{"compound": "Hf substituting for In, with H added, near the a-HfO2/a-In2O3 interface", "system": "3.0 Å into the a-In2O3 from interface 1", "method": "HISS", "remark": "one site in one model; includes a wider rearrangement of the stack; not checked against measurements", "hydrogen binding energy (positive when bound, relative to the free atom) for a charge-conserving reaction at q = +3 [eV]": 3.60, "E_b(H) at E_F = E_V of a-In2O3 (vs. free H atom, E_b > 0 means bound) [eV]": 6.47, "E_b(H) at E_F = midgap of a-In2O3 (vs. free H atom, E_b > 0 means bound) [eV]": 4.99}
{"compound": "In dangling bond (backed by two P and one O) with added H near the interface of Al2O3 on In-terminated InP(001)", "system": "0.4 Å from interface 1 into the InP, whose upper (001) face is cation-terminated and abuts Al2O3", "method": "hybrid DFT (HSE06)", "remark": "one site in one model; includes a wider rearrangement of the stack; a lower structure may be missing; not checked against measurements", "E_bind(H) (relative to the isolated atom, ε_F at the VBM of InP, positive if exothermic) [eV]": 1.45, "H binding energy E_b (free-atom reference, positive if bound, E_F at InP midgap) [eV]": 2.11}